Computed values

Sc4AsSe4 (I4/m) by r2SCAN meta-GGA → density 4.69 g/cm³, energy above competing phases 78 meV/atom, cohesive energy 5.04 eV/atom, states at Fermi level 0.30 per eV per atom
ZnNiP2S6 (P2/m), (001)-oriented surface by r2SCAN+rVV10 → ionization potential 6.31 eV
InHf3N5 (Cmcm) by r2SCAN meta-GGA → density 10.76 g/cm³, cohesive energy 6.45 eV/atom
Ba5Pa4O15 (P-3c1) by r2SCAN meta-GGA → density 7.43 g/cm³, energy above competing phases 31 meV/atom, cohesive energy 6.86 eV/atom
Ac5OsS4 (C2/m) by r2SCAN meta-GGA → formation energy -1.81 eV/atom
K2SnTe5 (I4/mcm) by r2SCAN+rVV10 → formation energy -0.65 eV/atom
NaTi4W18Bi4 (P4/mmm) by r2SCAN meta-GGA → magnetic moment 0.00 μB/atom
HfTaB3 (Cmcm), (131)-oriented surface by r2SCAN meta-GGA → work function 4.27 eV
TlSi9 (R-3m) by r2SCAN+rVV10 → magnetic moment 0.00 μB/atom
Cs2K7Sb3 (P-3m1) by optB86b-vdW → magnetic moment 0.00 μB/atom
LiMg2AlTe4 (I-4) by HSE06 hybrid DFT → computed least direct gap 3.01 eV
CaBiO2Cl (P21/m) by HSE06 hybrid DFT → computed least direct gap 4.74 eV
TiFeNi4Al2 (P4/mmm), (112)-oriented surface by r2SCAN meta-GGA → adsorption energy of whole NH3 in r2SCAN -1.38 eV
Zn5Ga16Sn3SbAs23 (P1) by r2SCAN meta-GGA → shear modulus 33 GPa, Young's modulus 85 GPa
YRh2 (Fd-3m), (331)-oriented surface by r2SCAN meta-GGA → surface energy 1.89 J/m2
NaAgCl2 (R-3m) by r2SCAN meta-GGA → formation energy -1.36 eV/atom
Cs5Na6Sc36In27Te74 (R3) by r2SCAN+rVV10 → volume 30.8 Å³/atom
HgSb2O6 (P-31m) by r2SCAN+rVV10 → density 7.61 g/cm³, energy above competing phases 1 meV/atom, cohesive energy 3.95 eV/atom
Al32AsP31 (P-43m) by r2SCAN meta-GGA → density 2.39 g/cm³, energy above competing phases 1 meV/atom, cohesive energy 4.22 eV/atom
BaAl4O7 (Pmn21) by HSE06 hybrid DFT → least vertical distance from the electrons' band to the next, near its edge, in HSE06, up to 5 eV 1.09 eV
Ta3C (P63/mmc), (10-10) surface by r2SCAN meta-GGA → work function 4.54 eV
PbZnAlF7 (C2/c) by HSE06 hybrid DFT → computed band gap 6.91 eV
ordered Sc2Se1.5S1.5 (P21/m) by r2SCAN+rVV10 → density 3.76 g/cm³, energy above competing phases 73 meV/atom, cohesive energy 5.44 eV/atom
RbAlTe2 (C2/c) by r2SCAN+rVV10 → volume 37.0 Å³/atom